First-principles data

TiMo3S4Te4 (No. 156) (+1% strain along the [11-20] axis, no transverse cell relaxation) was studied in DFT-r2SCAN, where its mean density of states in a window of roughly ±0.4 eV centred on EF equals 0.319 states/eV per atom. Within HSE12s, Sr2Ni2Si5Ge (Amm2) is found to have a mean density of states in a window of roughly ±0.4 eV centred on EF of 0.255 states/eV per atom and a mixing energy relative to SrNiSi3 and SrNiGe3 in the I4mm structure of 2.726 meV per atom. Sc4Ag4Al3Ga (No. 44) was studied in r²SCAN+rVV10, where its mean density of states in a window of roughly ±0.4 eV centred on EF equals 0.620 states/eV per atom. Within DFT-PBEsol, In2AsN (No. 123) is found to have a mean density of states in a window of roughly ±0.4 eV centred on EF of 0.436 states/eV per atom and an ω_max(Γ) of the simulation cell of 260.5 cm⁻¹. Within r²SCAN+D4, Cu4S3O (No. 121) is found to have a mean density of states in a window of roughly ±0.4 eV centred on EF of 0.425 states/eV per atom and a mixing energy relative to CuO and CuS in the P42/mmc structure of 60.94 meV per atom. Within SCAN, MgMoS4 (No. 13) is found to have a mean density of states in a window of roughly ±0.4 eV centred on EF of 0.194 states/eV per atom. Sn2Ge7Si (No. 8) was studied in BEEF-vdW, where its mean density of states in a window of roughly ±0.4 eV centred on EF equals 0.064 states/eV per atom. CaPdRuSi2 (No. 22) was studied in rMS-RPBEl, where its mean density of states in a window of roughly ±0.4 eV centred on EF equals 0.378 states/eV per atom.